{"formula": "Ag1 Au1 Br5 Cl1 Cs2", "sg": "Fmm2, No. 42", "xc": "optB88-vdW", "mixing enthalpy with respect to I4/mmm Cs₂AgAuCl₆ and I4/mmm Cs₂AgAuBr₆ [meV atom⁻¹]": 2.963}
{"formula": "Ag1 Au1 Br2 Cl4 Cs2", "sg": "Fmmm, No. 69", "xc": "DFT-LDA", "remark": "doubtful: it includes the strain energy of another functional's geometry", "mixing enthalpy with respect to I4/mmm Cs₂AgAuCl₆ and I4/mmm Cs₂AgAuBr₆ [meV atom⁻¹]": 1.125}